When a neutral vacancy on the O sublattice (site 4 of 4) in ZnV₂O₄ (R3m, rhombohedral) (28-atom supercell) is calculated with hybrid DFT (HSE06), the calculated largest gap near EF is 1.947 eV, the calculated HOMO-LUMO energy gap ΔEHL is 1.947 eV, the total spin magnetic moment of the cell is 16 Bohr magnetons and the highest spin magnetic moment among all atomic sites is 1.940 Bohr magnetons.
We ran DFT-PBEsol on Ca₂Co₂GeN (Immm, orthorhombic) and found that its calculated electronic band gap is 0.0 eV.
When YZr₅Ti₆Ir₆ (Cm, monoclinic) (middle dopant pair) is calculated with vdW-DF2, the N(E) within ~0.4 eV of EF is 0.844 states/eV per atom.
When Mo substituting for Cu in stannite Cu2ZnGeS4 (I-42m) (1 in 10) is calculated with DFT (r2SCAN), the ΔE_sub is 2.7 eV.
We ran DFT-PBEsol on Ir substituting for Pt in L10 CoPt (P4/mmm) (25% Ir) and found that its unit-cell edge length a is 2.655 Å, its unit-cell parameter c is 3.630 Å, its mean dopant-site bond length (CN = 12) is 2.626 Å and its change in average atomic volume is -1.126 %.
When Li substituting for Pd (site 2 of 3) in La2Pd4AuSb3 (C222) (1 in 12) is calculated with DFT-PBEsol, the unit-cell edge length a is 6.307 Å, the lattice parameter b is 6.423 Å, the unit-cell parameter c is 10.69 Å, the mean dopant-site bond length (CN = 4) is 2.677 Å and the change in average atomic volume is -0.194 %.
We ran hybrid DFT (HSE06) on a Sc substitutional on Y in MgYCu₂ (Fm3̄m, cubic) (1 out of 8) and found that its ΔE_sub is 0.0 eV.
We ran DFT-PBEsol on the (010) surface of V3W2Mo3 (Immm) (10.9 Å film) and found that its E_vac − EF is 4.8 eV.
We ran DFT-PBEsol on WRu₂Al (Fm3̄m, cubic) and found that its second-order elastic constant C44 is 127.7 GPa and its Poisson's ratio from the Hill-averaged bulk and shear moduli is 0.404.
We ran r²SCAN+D4 on Al2NP (Cm) and found that its directionally averaged hole effective mass (harmonic mean) is 0.473 m₀.
We ran DFT (r2SCAN) on ZrAg₂Sn (Fm3̄m, cubic) and found that its unit-cell edge length a is 6.808 Å, its crystal density is 8.959 g cm⁻³, its mean nearest-neighbour (NN) spacing is 2.948 Å and its mean separation ⟨d⟩ between silver and its 8 closest neighbors is 2.948 Å.
We ran r²SCAN+SOC on a Sc substitutional on Ti in TiRuPtAl (P4mm, tetragonal) (1 out of 8) and found that its ΔE_sub is -0.4 eV.
When a neutral vacancy on the Pt sublattice (4-fold site) in Ca₂RuPt₃Si₄ (P4̄m2, tetragonal) (40-atom supercell) is calculated with r²SCAN+SOC, the N(E) within ~0.4 eV of EF is 0.407 states/eV per atom.
When a Re substitutional on Mn in MgMnAu₂ (P4/mmm, tetragonal) (1 out of 8) is calculated with DFT-PBEsol (remark: doubtful), the unit-cell edge length a is 3.064 Å, the unit-cell parameter c is 6.991 Å, the mean dopant-site bond length (CN = 8) is 2.784 Å and the change in average atomic volume is -0.538 %.
When Ga substituting for Si (next to 8 Mo and 2 Si) in Mo5Si3 (C2/c) (1 in 12) is calculated with DFT (r2SCAN), the ΔE_sub is 0.7 eV.
When La4MnOSe6 (P63mc) is calculated with DFT-PBEsol, the enthalpy of formation is -2.0 eV per atom.
We ran HSE12s on a B substitutional on C (next to 3 Hf and 3 Nb) in Hf₂Nb₂Ti₃C₇ (R3̄m, rhombohedral) (4.76% B substitution) and found that its N(E) within ~0.4 eV of EF is 0.158 states/eV per atom.
We ran SevenNet-0 (machine-learned potential) on Hf₂CN₄ (P3̄m1, trigonal) and found that its bulk elastic modulus is 160 GPa.
When Zr₂Ti₃Ge₄(010) surface (P2₁/c, monoclinic) (thickness t = 10.3 Å) is calculated with DFT (r2SCAN), the E_vac − EF is 3.3 eV.
We ran DFT (r2SCAN) on U2N2Te (I4/mmm) (remark: doubtful: it includes the strain energy of another functional's geometry) and found that its enthalpy of formation is -1.7 eV per atom.
We ran r²SCAN+SOC on Sc substituting for Zr in Zr2Pd9Zn (P4/mmm) (1 in 4) and found that its N(E) within ~0.4 eV of EF is 0.526 states/eV per atom.
When Zr₂IrPtSi₂ (Pmn2₁, orthorhombic) is calculated with MS0, the N(E) within ~0.4 eV of EF is 0.458 states/eV per atom.
We ran hybrid DFT (HSE06) on a Cr substitutional on Li in LiLa₂FeO₆ (R3̄, rhombohedral) (1 out of 4) (remark: not the ground state; doubtful) and found that its calculated largest gap near EF is 2.078 eV.
We ran optPBE-vdW on Ti4N (Pm-3m) and found that its bulk elastic modulus is 156 GPa.
We ran vdW-DF2 on Mn₂Co₂SiGe(112̄0) surface (P6̄m2, hexagonal) (thickness t = 7.9 Å) and found that its magnetic moment is 0.9 μB per atom.
We ran PBEsol+DMFT on Sc₅CoAg₄ (P4/mmm, tetragonal) and found that its maximum long-time d-shell magnetic moment in the paramagnetic phase is 0.410 Bohr magnetons, its maximum equal-time d-shell moment is 1.479 Bohr magnetons and its ratio of the quasiparticle effective mass to the band mass is 1.137.
We ran HISS on La₄Cu₂O(100) surface (I4/mmm, tetragonal) (thickness t = 9.8 Å) (remark: doubtful: it includes the strain energy of another functional's geometry) and found that its surface energy per unit area is 0.9 J/m².
We ran MACE-MPA-0 (machine-learned potential) on MnIr₂Co(100) surface (I4̄m2, tetragonal) (thickness t = 3.6 Å) and found that its surface energy per unit area is 2.3 J/m².
When a neutral vacancy on the Y sublattice (3-fold site) in Y₈GaTe₄S₃ (R3̄m, rhombohedral) (32-atom supercell, elemental reference states) is calculated with hybrid DFT (HSE06) (remark: doubtful: it includes the strain energy of another functional's geometry), the formation energy E_f is 1.3 eV.
We ran DFT (r2SCAN) on ZrCuAl(101̄0) surface (P6̄2m, hexagonal) (thickness t = 11.3 Å) and found that its E_vac − EF is 3.5 eV.
When Y₃Ag₃Al₈ (C2/m, monoclinic) is calculated with r²SCAN+D3(BJ), the N(E) within ~0.4 eV of EF is 0.324 states/eV per atom.
When a Zn substitutional on Al in Pt₅AlSi (P4/mmm, tetragonal) (1 out of 4) is calculated with SOGGA11 (remark: doubtful), the ΔE_sub is 1.8 eV.